DFT results

Compound & Symmetry & System & Theory & Result & measured \\
\hline
ordered Sn$_{0.3}$Si$_{0.7}$ & R3m & (0001) biaxial strain, ε = +1.5% & TPSS & average DOS within approximately ±0.2 eV of the Fermi level 0.038 states/eV per atom & - \\
ZrN & P6$_3$/mmc & (10$\bar{1}$0) biaxial strain, ε = +1.5% & PBE & average DOS within approximately ±0.2 eV of the Fermi level 0.294 states/eV per atom; strain energy 8.602 meV atom⁻¹; half-trace of the in-plane stress tensor (compression negative) 7.488 GPa & - \\
GeSn$_2$C$_3$ & P3m1 & pressurized to 4 GPa & LDA & average DOS within approximately ±0.2 eV of the Fermi level 0.252 states/eV per atom & - \\
Fe$_2$Mn & Cmmm & - & MS2 & average DOS within approximately ±0.2 eV of the Fermi level 0.751 states/eV per atom; spin polarization near the Fermi level 32.08 %; largest on-site spin moment 2.396 μB & - \\
Ti$_2$CN & P4/mmm & pressurized to 2 GPa & PBE & average DOS within approximately ±0.2 eV of the Fermi level 0.307 states/eV per atom; mean magnitude of the group velocity on the Fermi surface 6.114 10⁵ m/s & - \\
ordered NiGe$_{0.5}$Si$_{0.5}$ & Pmn2$_1$ & (010) biaxial strain, ε = +1% & PBE & average DOS within approximately ±0.2 eV of the Fermi level 0.274 states/eV per atom & - \\
Ni & Fm-3m & - & PBE & average DOS within approximately ±0.2 eV of the Fermi level 1.614 states/eV per atom; mean magnitude of the group velocity on the Fermi surface 2.938 10⁵ m/s; spin polarization near the Fermi level -79.13 %; largest on-site spin moment 0.630 μB & ordered moment = 0.6 μB (fcc, for Ni, 0 K, neutron diffraction) \\
WC-type NbN & - & (11$\bar{2}$0)-plane biaxial strain: +1.5%, cell clamped out of plane & revPBE+SOC & average DOS within approximately ±0.2 eV of the Fermi level 0.102 states/eV per atom & - \\